We ran r2SCAN meta-GGA on Ba3Cd2Li5 in P4/mbm, tetragonal and found that its net magnetic moment is 0.00 μB/atom.

We ran phonons alone in r2SCAN, at 300 K on Ag5LaSc4 in P4/mmm, tetragonal and found that its mean free path of electrons at 300 K in r2SCAN, with any correction for spin-orbit coupling is 3.8 nm and its phonon-limited resistivity at 300 K is 35.77 μΩ cm.

We ran r2SCAN meta-GGA on N3Ti2Y in P-3m1, trigonal and found that its volume is 11.0 Å³/atom.

We ran r2SCAN meta-GGA on the (1 1 0) facet of Ni4Si7Ti4 in I4/mmm, tetragonal (spin polarization neglected) and found that its surface energy is 2.07 J/m2.

We ran anisotropic Eliashberg theory in r2SCAN on N6Sc5Ti in C2/m, monoclinic and found that its superconducting temperature by anisotropic Eliashberg theory in r2SCAN is 0.0 K.

When Bi2Pt3Sn in Cmcm, orthorhombic is calculated with r2SCAN, with independent particles, the film's extinction coefficient k at 248 nm is 2.21 and the film's refractive index n at 248 nm is 1.66.

When AlCa3 in Pnma, orthorhombic is calculated with r2SCAN meta-GGA (remark: the magnetic order is undecided), the largest atomic moment is 0.09 μB, the magnetisation is 0.08 T and the size of the spin polarisation at Fermi level is 64 %.

We ran r2SCAN+rVV10 on GdHI2 in P6_3/mmc, hexagonal (remark: the magnetic order is undecided) and found that its net magnetic moment is 0.00 μB/atom.